{"compound": "gas-phase protolysis MgCp2 + N2H4 → Mg(NH2NH)Cp + CpH", "method": "ωB97X-D3(BJ)", "reacting Mg-C bond length in reactant 1 [Å]": 2.32, "Mayer bond order (MBO) of the reactive Mg–C bond in the first reactant": 1.33, "Mg partial charge in the first reactant (Hirshfeld scheme) [e]": 0.49, "separation between the H and N atoms of the second reactant's reacting bond [Å]": 1.02, "Mayer bond order (MBO) of the reactive H–N bond in the second reactant": 0.99}